Computed values

formula; space group; method; result
Nb₆Si₄H; Pm, #6; r2SCAN; "density 6.94 g/cm³; cohesive energy 6.06 eV/atom; states at Fermi level 0.498 per eV per atom"
AlHfO₅B; P1̄, #2; r2SCAN; "density 6.35 g/cm³; energy above competing phases 65 meV/atom; cohesive energy 7.00 eV/atom"
HfTi2O5; P21/c; r2SCAN+U; "density 6.63 g/cm³; energy above competing phases 26 meV/atom"
Mo₂GaFeMg₂O₈; Pmma, #51; r2SCAN+U; density 5.21 g/cm³
AlLiB₄C₄; C2/m, #12; r2SCAN; "density 2.34 g/cm³; energy above competing phases 56 meV/atom; cohesive energy 6.21 eV/atom"
Ir₂TiO₇; P2₁/c, #14; r2SCAN+rVV10; "density 8.66 g/cm³; energy above competing phases 52 meV/atom; cohesive energy 5.57 eV/atom; states at Fermi level 0.26 per eV per atom"
Ni₂Mn; I4/mmm, #139; r2SCAN; "density 8.43 g/cm³; energy above competing phases 110 meV/atom; cohesive energy 4.30 eV/atom; states at Fermi level 0.82 per eV per atom"
BeMn; Pm3̄m, #221; r2SCAN; "density 5.24 g/cm³; cohesive energy 3.65 eV/atom; states at Fermi level 0.311 per eV per atom"